Simulation summary

Formula & System & Functional & Δz of surface O (positive away from the slab center) [Å] \\
\hline
1:2 ordered perovskite barium magnesium niobate(01-12) surface & terminated by a half layer of O, with BaNbO beneath & r2SCAN meta-GGA & 0.38 \\